Compound & Method & Remark & Forward activation energy from the local minimum immediately preceding the transition state [eV] & Reverse activation barrier from the local minimum immediately after the transition state [eV] \\
\hline
decomposition of surface-bound CH$_{3}$C(O)CHC(CH$_{2}$)O to surface-bound CH$_{2}$C(O)CHC(CH$_{2}$)O and hydrogen adatom on Rh(100) & non-spin-polarized r²SCAN+rVV10//rev-vdW-DF2 & the same calculation in rev-vdW-DF2 missed its lab check; these minima needn't be the lowest & 0.137 & 0.653 \\